Computed values

When Pr$_{2}$Ta$_{2}$O$_{7}$Cl$_{2}$ (space group No. 12) is calculated with DFT-r2SCAN, the static dielectric constant is 25.0. We ran r2SCAN and HSE06 on TlCr$_{3}$S$_{5}$ (space group No. 12) and found that its static dielectric constant is 19.8.